* Mn-Fe-Co compound Mn6FeCo5 (Immm): r²SCAN largest atomic moment 3.18 μB, magnetisation 1.89 T, size of the spin polarisation at Fermi level 88 %
* ilmenite-type TiSnO3 (R-3): r²SCAN formation energy -2.55 eV per atom
* WGeAs (C2/m): r2SCAN+rVV10 formation energy -0.03 eV per atom
* lanthanum gallium oxide La4Ga6O15 (Ima2), neutral Ga-site vacancy (VGa), under gallium-rich conditions: r²SCAN formation energy 6.73 eV
* Mn-Ni compound MnNi2 (I4_1/amd), (116) surface plane: RPBE adsorption energy of C by RPBE 2.33 eV
* Sc-Pd-Ga compound Sc5Pd2Ga5 (Immm), (013) surface plane: GGA-PBEsol work function 4.07 eV
* L12 MgPt3, (111) surface plane: GGA-PBEsol surface energy 1.74 J/m²
* CdAlSbTe (R3m): r2SCAN+rVV10 binding energy of a hydrogen-like donor 11.2 meV, orbital radius of a hydrogen-like donor 57.4 Å, static permittivity that screens a point charge 11.2
* Cu3MgNi4V16O48 (C2): HSE (remark: the magnetic order is undecided) net magnetic moment 0.15 μB per atom
* Chevrel-phase Mo3Te4, (11-23) surface plane: RPBE surface energy 0.19 J/m²
* Sr15Co8SnNb8O48 (C2), (10-1) surface plane, spin-unpolarized: r2SCAN+U (remark: may be polar) surface energy 1.65 J/m²
* silver lead telluride Ag2PbTe3 (Immm), (001) surface plane: the study of adsorption in HSE06+D4 (starting from r2SCAN+rVV10's structures) adsorption energy of CO by HSE06+D4 -0.24 eV
* Tb-Al compound TbAl (Cmcm), spin-unpolarized: r²SCAN formation energy -0.44 eV per atom
* SiSeS (P2_1/c), Br substituting for Se (BrSe): r2SCAN+rVV10, against HSE06's band edges defect's donor level, below the conduction-band bottom 1.57 eV, defect's acceptor level, above the valence-band top 2.12 eV, defect's deepest level, from the nearer band edge 1.57 eV
* barium tin oxide BaSn3O4 (P-62c): r²SCAN (remark: no self-trapped carrier was found) hole self-trapping energy 0.00 eV
* SrGe4O9 (P321): r²SCAN formation energy -2.08 eV per atom
* CuGe2Sb3 (Cc), (001) surface plane: r²SCAN surface energy 0.56 J/m²
* CsGaS2-mC16: HSE06+D3 computed least direct gap 4.53 eV, computed band gap with spin-orbit coupling 4.51 eV, density 3.78 g/cm³, energy above competing phases 37 meV/atom
* Zr-Bi compound Zr5Bi (Cmmm): r²SCAN shear modulus 30 GPa, Young's modulus 83 GPa
* Cu8TiSi3S12 (P1): B3LYP density 3.72 g/cm³, energy above competing phases 10 meV/atom
* Bi12GeO20 (I23): HSE computed least direct gap 3.97 eV
* potassium tin oxide KSnO2 (P-1): r²SCAN shear modulus 20 GPa, Young's modulus 51 GPa
* CsNiFeF6 (Imma), ion: F, by: vacancy, directions: 3: a learned potential (on structures that it relaxed and DFT didn't) migration barrier for F by vacancies in all three directions, by a learned potential 0.756 eV
* Zr-Ru-Ga compound Zr6Ru7Ga16 (Fm-3m), (210) surface plane: r²SCAN surface energy 1.66 J/m²